First-principles data

formula & case & functional & remark & result \\
\hline
KTaO3 in its perovskite form & (110) film at -2% biaxial strain, space group Cmmm & LDA & not checked against measurements & strain energy relative to the stress-free cell 69.8 meV per formula unit; mean in-plane stress (positive if tensile) -9.3 GPa \\
TiO2 (rutile) & (101) layer lattice-matched to SnO2 by in-plane strain, P1 symmetry & r²SCAN+rVV10 & not checked against measurements & strain energy relative to the stress-free cell 116.0 meV per formula unit; mean in-plane stress (positive if tensile) 11.4 GPa; strain imposed on the film's plane through the basal lattice constant (positive if tensile) 3.56 %; strain imposed on the film's plane through lattice constant c (positive if tensile) 8.48 % \\